Simulation summary

Zr$_{5}$AlSn$_{3}$ [P6$_{3}$/mcm] by r²SCAN => rms Fermi velocity √⟨v_F²⟩ 0.31 ×10⁶ m/s, logarithmic average phonon frequency ω$_{log}$ 14 meV, coupling-weighted RMS phonon energy 17 meV, Eliashberg function moment 2∫ω α²F(ω) dω 140 meV², λ-weighted median phonon energy 14 meV, highest phonon energy ħω_max 42 meV
BaSr$_{2}$Ga$_{2}$Ge$_{2}$ [Immm] by r²SCAN => rms Fermi velocity √⟨v_F²⟩ 0.48 ×10⁶ m/s, logarithmic average phonon frequency ω$_{log}$ 10 meV, coupling-weighted RMS phonon energy 12 meV, Eliashberg function moment 2∫ω α²F(ω) dω 62 meV², λ-weighted median phonon energy 9.6 meV, highest phonon energy ħω_max 29 meV
CaAg4Zn2 [I4/mmm] by r²SCAN => rms Fermi velocity √⟨v_F²⟩ 0.83 ×10⁶ m/s, logarithmic average phonon frequency ω$_{log}$ 9.6 meV, coupling-weighted RMS phonon energy 13 meV, Eliashberg function moment 2∫ω α²F(ω) dω 61 meV², λ-weighted median phonon energy 11 meV, highest phonon energy ħω_max 24 meV
Hf$_{4}$C$_{3}$N [Pm$\bar{3}$m] by r²SCAN => rms Fermi velocity √⟨v_F²⟩ 0.86 ×10⁶ m/s, logarithmic average phonon frequency ω$_{log}$ 36 meV, coupling-weighted RMS phonon energy 51 meV, Eliashberg function moment 2∫ω α²F(ω) dω 880 meV², λ-weighted median phonon energy 58 meV, highest phonon energy ħω_max 90 meV
Y$_{3}$In$_{5}$ [Cmcm] by r²SCAN => rms Fermi velocity √⟨v_F²⟩ 0.47 ×10⁶ m/s, logarithmic average phonon frequency ω$_{log}$ 10 meV, coupling-weighted RMS phonon energy 13 meV, Eliashberg function moment 2∫ω α²F(ω) dω 60 meV², λ-weighted median phonon energy 11 meV, highest phonon energy ħω_max 22 meV
Y$_{3}$NiAl$_{3}$Ge$_{2}$ [P$\bar{6}$2m] by r²SCAN => rms Fermi velocity √⟨v_F²⟩ 0.42 ×10⁶ m/s, logarithmic average phonon frequency ω$_{log}$ 20 meV, coupling-weighted RMS phonon energy 23 meV, Eliashberg function moment 2∫ω α²F(ω) dω 220 meV², λ-weighted median phonon energy 20 meV, highest phonon energy ħω_max 42 meV
CsCl-type LaTl [Pm-3m] by PBEsol with spin–orbit coupling => rms Fermi velocity √⟨v_F²⟩ 0.37 ×10⁶ m/s, logarithmic average phonon frequency ω$_{log}$ 4.7 meV, coupling-weighted RMS phonon energy 7.2 meV, Eliashberg function moment 2∫ω α²F(ω) dω 24 meV², λ-weighted median phonon energy 4.7 meV, highest phonon energy ħω_max 16 meV
HfMoAs [P$\bar{6}$2m] by r²SCAN => rms Fermi velocity √⟨v_F²⟩ 0.32 ×10⁶ m/s, logarithmic average phonon frequency ω$_{log}$ 17 meV, coupling-weighted RMS phonon energy 20 meV, Eliashberg function moment 2∫ω α²F(ω) dω 140 meV², λ-weighted median phonon energy 19 meV, highest phonon energy ħω_max 42 meV
MgRh6As4 [P-6m2] by r²SCAN => rms Fermi velocity √⟨v_F²⟩ 0.33 ×10⁶ m/s, logarithmic average phonon frequency ω$_{log}$ 15 meV, coupling-weighted RMS phonon energy 17 meV, Eliashberg function moment 2∫ω α²F(ω) dω 140 meV², λ-weighted median phonon energy 15 meV, highest phonon energy ħω_max 36 meV
Y$_{3}$PdPt$_{2}$In$_{3}$ [P$\bar{6}$2m] by PBEsol with spin–orbit coupling => rms Fermi velocity √⟨v_F²⟩ 0.39 ×10⁶ m/s, logarithmic average phonon frequency ω$_{log}$ 12 meV, coupling-weighted RMS phonon energy 14 meV, Eliashberg function moment 2∫ω α²F(ω) dω 85 meV², λ-weighted median phonon energy 13 meV, highest phonon energy ħω_max 25 meV
Y$_{3}$Zn$_{11}$ [Immm] by r²SCAN => rms Fermi velocity √⟨v_F²⟩ 0.54 ×10⁶ m/s, logarithmic average phonon frequency ω$_{log}$ 12 meV, coupling-weighted RMS phonon energy 15 meV, Eliashberg function moment 2∫ω α²F(ω) dω 96 meV², λ-weighted median phonon energy 12 meV, highest phonon energy ħω_max 30 meV
CaAu2Si2 [I4/mmm] by r²SCAN => rms Fermi velocity √⟨v_F²⟩ 0.97 ×10⁶ m/s, logarithmic average phonon frequency ω$_{log}$ 13 meV, coupling-weighted RMS phonon energy 21 meV, Eliashberg function moment 2∫ω α²F(ω) dω 170 meV², λ-weighted median phonon energy 8.5 meV, highest phonon energy ħω_max 56 meV
RuSn$_{2}$ [I4/mcm] by r²SCAN => rms Fermi velocity √⟨v_F²⟩ 0.66 ×10⁶ m/s, logarithmic average phonon frequency ω$_{log}$ 11 meV, coupling-weighted RMS phonon energy 13 meV, Eliashberg function moment 2∫ω α²F(ω) dω 87 meV², λ-weighted median phonon energy 11 meV, highest phonon energy ħω_max 28 meV
YMgZn [P$\bar{6}$2m] by r²SCAN => rms Fermi velocity √⟨v_F²⟩ 0.38 ×10⁶ m/s, logarithmic average phonon frequency ω$_{log}$ 13 meV, coupling-weighted RMS phonon energy 16 meV, Eliashberg function moment 2∫ω α²F(ω) dω 110 meV², λ-weighted median phonon energy 13 meV, highest phonon energy ħω_max 34 meV